Simulation summary

formula; symmetry; system; theory; remark; result
amorphous In-Ga-O with In:Ga = 1:1; -; "O atom (neighbours Ga at 1.87 Å (which has 4 O), In at 2.04 Å (4 O), In at 2.20 Å (4 O); 2.53 Å from the defect) at an O vacancy (charge 0; the missing O was bonded to 3 In; nearest metals In at 1.8 Å, In at 2.0 Å, In at 2.0 Å, Ga at 3.2 Å and In at 3.6 Å), 1 eV broadening, energy scale calibrated to ZnO's measured peak"; r2SCAN with half a core hole; "such values missed their lab check; a learned potential made the glass"; "onset of the O K-edge absorption (where the cross-section reaches 0.25 Mb) 531.01 eV; centroid of the O K-edge absorption (over 528 to 548 eV) 538.74 eV; peak energy of the O K-edge absorption (1st of 3 peaks) 533.7 eV; peak energy of the O K-edge absorption (2nd of 3 peaks) 536.1 eV; peak energy of the O K-edge absorption (3rd of 3 peaks) 540.1 eV"
gas-phase reaction Ti(iBu)(NMe2)3 → TiH(NMe2)3 + Me2C=CH2; -; -; r2SCAN-D4//PBE0-D3(BJ); not checked against measurements; reaction enthalpy at 298 K 104.7 kJ/mol
ruthenium aluminide; #221; freestanding NW (wire axis ∥ [100], D = 0.82 nm), 12 atoms per repeat, as Al6Ru6; RPBE on rescaled r2SCAN geometries; not checked against measurements; "excess energy over the bulk crystal (0 K) 0.959 eV/atom; excess energy per nominal surface area (0 K) 2.33 J/m²"
amorphous InGaZnO₄ with a low mass density of 5.24 g cm⁻³; -; "Ga atom (bonded to 4 O; 3.65 Å from the defect) at interstitial H (charge -1; as H on metal; nearest metals Zn at 1.6 Å, Zn at 1.7 Å, Ga at 3.0 Å, In at 3.1 Å and Zn at 3.1 Å)"; DFT (r2SCAN); "not checked against measurements; a learned potential made the glass; usually not the lowest form at this charge; includes a lasting rearrangement of the glass; without the cell's charged background, about 0.2 eV higher per unit of positive charge; with the core hole its sign may differ"; "initial-state Ga 1s binding-energy shift (relative to its element's mean in the defect-free film) -0.16 eV; initial-state Ga 1s binding-energy shift (relative to the same atom without the defect) -0.20 eV"
unsupported (-111) nanosheet comprising 6 cationic layers of m-Hf₀.₅Zr₀.₅O₂ (P21/c); -; Hf and Zr in alternate planes, 2×1 cell, bare; PBEsol on r2SCAN+rVV10 geometries; not checked against measurements; "surface energy (mean of both faces) 1.1 J/m²; energy relative to the bulk monoclinic (P21/c) phase 257.6 meV per cation; magnitude of the difference between its faces' vacuum levels 0.01 eV"
Ge-doped rutile TiO₂ (1 Ge replacing Ti in 8 formula units); -; (110) film clamped to the lattice of MoO2, space group Cm, the ideal rutile cell's axes a ≤ b; DFT (LDA); "not checked against measurements; for one orientation of the dopants"; "lattice constant a 4.697 Å; lattice constant b 4.697 Å; lattice constant c 2.758 Å; volume per formula unit 30.39 Å³; largest deviation of a cell angle from 90° 2.8 degrees"
bare Ru(0001); -; "Cl atom (in Cl3W; bonded to W, and to 2 Ru of the surface) of the adsorbed product of the step WCl4* → WCl3* + Cl* (earlier: WCl5 dissociates at its bond to Cl), coverage 0.99 per nm²"; RPBE ΔSCF on r2SCAN+rVV10 geometries; "its lab check passed, but had no case like this; the product may have lower forms"; core-level Cl 2p3/2 binding energy (from the Fermi level, calibrated to one measured line) 199.06 eV
diamond cubic silicon; #227; Feᵢ–Zn_Si, charge -1, spin 3/2, about C3v symmetry, nucleus: Si with 4 Si at 2.34 to 2.36 Å, 4.8 Å from the atom with the most spin, mean of 3 alike; PBEsol on HSE06 geometries; the isotropic part lacks core polarization; "isotropic ²⁹Si hyperfine coupling a -1.15 MHz; axial ²⁹Si hyperfine coupling b (A∥ = a + 2b) -1.05 MHz"
ZrO₂:Ge (Pca2₁, Ge on 6.25% of cation sites); -; (111) film at +2% biaxial strain, one quasi-random Zr30Ge2O64 cell, single domain, axis 1 the long one and 3 along the polarization as counted from fluorite; DFT (LDA); not checked against measurements; "piezoelectric constant e33 -2.13 C/m²; piezoelectric constant e31 -2.05 C/m²; piezoelectric constant e32 -2.41 C/m²; piezoelectric constant e15 -0.30 C/m²; piezoelectric constant e24 1.10 C/m²"
Mo adatom on Mo(211); -; -; transition-state theory on PBEsol with r2SCAN+rVV10's prefactor; the same calculation in r2SCAN+rVV10 missed its lab check on barriers; "rate per path of hopping in the second easiest direction (25 °C) 2.2e-28 s⁻¹; rate per path of hopping in the second easiest direction (100 °C) 2.3e-20 s⁻¹; rate per path of hopping in the second easiest direction (250 °C) 3.2e-11 s⁻¹; rate per path of hopping in the second easiest direction (400 °C) 3.7e-06 s⁻¹"
β-ZrF₄ (100) surface; -; ligand transfer F* + BCl3 → Cl* + BFCl2, which hands Cl to a top Zr atom (originally bonded to 6 F), 1.54 nm² cell; r2SCAN+rVV10; -; length of the new Cl-Zr bond in the product 2.32 Å
R-type MoSe₂ homobilayer switching from AbA BcB to AbA CaC stacking by interlayer sliding; -; at -1% biaxial strain, sites lettered from the bottom, anions in capitals; HSE06-D3(BJ) on r2SCAN+rVV10 geometries; not checked against measurements; "change in the electrostatic potential step (vacuum above minus below) 87.5 mV; switchable 2D polarization (half the magnitude of the change in the vertical dipole per area) 0.388 pC/m"
silicon dangling bond with three oxygen back bonds near the interface between SiO₂ and Si(001) (model 4); -; 3.8 Å into the amorphous SiO2 from interface 1; hybrid DFT (HSE06); one site in one model; "net spin moment (charge state -1) 0.00 μB; length of the Si atom's shortest bond, to O (charge state -1) 1.733 Å; intrinsic atomic orbital (IAO) charge of the Si atom (charge state -1) 0.87 e"
S vacancy near the interface of an amorphous SiO₂ layer on a MoS₂ monolayer; -; 1.5 Å into the monolayer MoS2 from interface 2, at a site bonded to 3 Mo; HSE06+D3(BJ); "one site in one model; this method missed its lab check"; isotropic Mo-95 hyperfine coupling of the atom with the most spin (charge state -2) 34.8 MHz
clean TiN (100) facet; -; "reaction [C6H6N]* + MoO2Br2 → Br* + [C6H6N]MoO2Br at a full inhibitor layer of aniline (bound by aniline → C6H6N* + ½ H2; 4.5 per nm²), 1.78 nm² cell"; optB88-vdW//r2SCAN+rVV10; "not checked against measurements; in the adsorbed product the ligand only bridges to the surface; other bonds change too"; reaction energy (from the separated reactants to the adsorbed products) 0.51 eV
Al₂O₃ on (0001)-oriented Al₀.₂₅Ga₀.₇₅N; -; "N atom (bonded to 3 Ga at 1.87 to 1.98 Å and 1 Al at 1.94 Å; 3.2 Å from the defect's centre; 6.1 Å into the Al0.25Ga0.75N from the interface at the N face (000-1) of Al0.25Ga0.75N) at an N vacancy (charge +3; 6.1 Å into the Al0.25Ga0.75N from the interface at the N face (000-1) of Al0.25Ga0.75N) in a stack"; HSE06 ΔSCF; "atoms' shifts narrowly missed their lab check; one small model of the interface; the glass has partly ordered"; core-level N 1s binding-energy shift (relative to the same atom without the defect) 1.38 eV
organosilicate glass (SiCOH) with CH3/Si = 1 (Si₂₂C₂₂O₃₃H₆₆ model); -; one HF molecule, at one cell's bottleneck, centred 1.2 Å from the nearest atom of the undisturbed glass, closest contact H to O 1.58 Å, at the transition state; r2SCAN+rVV10; "the glass is a bond-switching model; one of the path's saddles is unconfirmed, so the barrier may be too low; a lower path may be missing"; "harmonic wavenumber of the guest with the glass held still (highest mode) 3330 cm-1; harmonic wavenumber of the guest with the glass held still (2nd highest mode) 870 cm-1; harmonic wavenumber of the guest with the glass held still (3rd highest mode) 750 cm-1; harmonic wavenumber of the guest with the glass held still (4th highest mode) 230 cm-1; harmonic wavenumber of the guest with the glass held still (5th highest mode) 150 cm-1"
gas-phase EI fragmentation RhH(OAc)₂ + e⁻ → [OAc]⁺ (rearrangement ion) + RhH(OAc) + 2e⁻; -; -; ωB97M-V//ωB97X-D3(BJ); not checked against measurements; thermochemical threshold energy at 0 K 11.73 eV
amorphous In-Ga-Zn-O (In:Ga:Zn = 3:1:1); -; "O atom (bonded to 3 In and 1 Zn; 2.77 Å from the defect) at an O vacancy holding one H (charge -1; as H on metal; the missing O was bonded to 3 In; nearest metals In at 1.8 Å, In at 2.0 Å, In at 2.5 Å, Zn at 2.6 Å and In at 3.6 Å)"; DFT (r2SCAN); "such values missed their lab check; a learned potential made the glass; metals trap two of the electrons, and in HSE06 such forms are almost never as stable as charge +1"; "quadrupole coupling C_Q of ¹⁷O 2.40 MHz; field-gradient asymmetry η 0.32"
clean anatase TiO₂(001); -; etch step CH3Cl(g) → CH3 (on 1 O) + Cl (on 1 Ti) (CH3Cl breaking its C-Cl bond), 1.28 nm² cell; rev-vdW-DF2//r2SCAN+rVV10; not checked against measurements; "adsorption energy before reaction (negative if bound) -0.51 eV; reaction energy (from the separated reactants to the product) -1.27 eV"
TiB; Pnma; r2SCAN structure, axes b < c < a; r2SCAN + Boltzmann transport with a constant mean free path; "this method missed its lab check; so anisotropic that a polycrystal's value can lie far from the mean"; "apparent carrier density from the size of the mean Hall coefficient at 295 K 7.26 ×10²² cm⁻³; Hall mobility at 295 K per nm of mean free path 0.818 cm²/(V s)"
charge-compensated Dy-doped tetragonal HfO₂ (P42/nmc) with Dy on 12.5% of cation sites and vacancies on 3.12% of O sites; -; stress-free, one quasi-random Hf28Dy4O62 cell; DFT-PBEsol; "not checked against measurements; the tetragonal cell is distorted, and is tetragonal only on average"; "shortest edge of the pseudocubic cell 5.102 Å; middle edge of the pseudocubic cell 5.105 Å; longest edge of the pseudocubic cell 5.123 Å"
amorphous In-Ga-Zn-O (In:Ga:Zn = 4:2:3); -; O atom (bonded to 1 In and 3 Zn at 2.00 to 2.08 Å), defect-free, quenched sample 5; HSE06 on r2SCAN geometries; "such values missed their lab check; a learned potential made the glass"; quadrupole coupling C_Q of ¹⁷O -2.16 MHz
the gas-phase dissociative ionization e⁻ + LuOF → LuO + F⁺ + 2 e⁻; -; -; r2SCAN-D4//ωB97X-D3(BJ); not checked against measurements; thermochemical threshold energy at 0 K 23.29 eV